DFT results

According to HSE06, the (010) surface of monoclinic HfO2 in P21/c (10.4 Å film) (remark: doubtful: the cell's symmetry or starting geometry may have kept it from a lower structure) has an E_vac − E_VBM of 4.68 eV.
According to HSE06, the SrCdSnH₂(112̄0) surface in P3m1, trigonal (9.5-Å-thick slab) has an electron affinity (EA) of 3.58 eV.
According to PBE+rVV10L, a sheet of WSSe in R3m (1 layer) (remark: doubtful) has a conduction-band effective mass of 0.69 m_0.
At the HSE06@PBE level, ordered Hf₀.₅Zr₀.₅O₂ in Pmmn, orthorhombic shows a computed direct band gap of 6.270 eV.